* In2GaAlO6 in R3, +2% uniaxial strain along [0001]: DFT (PBEsol) effective mass of electrons 0.23 m₀
* tetragonal Sr2PbTi3O9 in P4/mmm, +1% biaxial strain in the (001) plane, other dimensions held: DFT (PBE) (remark: doubtful: the result may have an error that comes from the set-up or the analysis) effective mass of electrons 0.65 m₀